Task: estimate the harmonic transition-state theory on rev-vdW-DF2 result for splitting of chemisorbed AlBr2I into adsorbed AlBrI and a bromine adatom on Al-terminated Al3Ta(110) (remark: this method missed its lab check on barriers).
Answer: log10 of the forward rate constant in s⁻¹ (200 °C) 8.3, log10 of the forward rate constant in s⁻¹ (300 °C) 9.1, log10 of the forward rate constant in s⁻¹ (400 °C) 9.6, log10 of the backward rate constant in s⁻¹ (300 °C, per site at unit coverages) 11.6 and log10 of the reaction probability per collision from the gas (300 °C) 0.0

Q: What does r2SCAN meta-GGA give for an O atom (bonded to 1 In, 1 Ga and 2 Zn; 2.85 Å from the defect) at an O vacancy holding one H (charge -1; as H on metal; the missing O was bonded to 1 In, 2 Ga and 1 Zn; nearest metals Ga at 1.7 Å, Ga at 1.7 Å, Zn at 1.9 Å, In at 2.6 Å and Ga at 3.2 Å) in amorphous In-Ga-Zn oxide (In:Ga:Zn = 1:3:6) (remark: not checked against measurements; a learned potential made the glass; metals trap two of the electrons, and in HSE06 such forms are almost never as stable as charge +1; without the cell's charged background, about 0.2 eV higher per unit of positive charge; with the core hole its sign may differ)?
A: The initial-state O 1s binding-energy shift (relative to its element's mean in the defect-free film) is 0.38 eV and the initial-state O 1s binding-energy shift (relative to the same atom without the defect) is -0.08 eV.

Task: estimate the ωB97X-D3(BJ) result for the transition state of the gas-phase oxidative addition RhCp(CO) + CH3CH2I → Rh(C2H5)CpI(CO) (singlet path).
Answer: C-I distance (breaking bond) 2.40 Å, C-I Mayer bond order (breaking bond) 0.69, Rh-C distance (forming bond) 2.60 Å, Rh-C Mayer bond order (forming bond) 0.28, Rh-I distance (forming bond) 2.63 Å and Rh-I Mayer bond order (forming bond) 0.63

Q: What does PBE0-D3(BJ)//ωB97X-D3(BJ) give for gaseous Se(SiMe3) (name: (trimethylsilyl)selenium) (remark: not checked against measurements)?
A: The vertical ionization energy is 8.56 eV, the adiabatic ionization energy is 8.37 eV, the vertical electron affinity is 2.14 eV, the adiabatic electron affinity is 2.37 eV and the anion vertical detachment energy is 2.57 eV.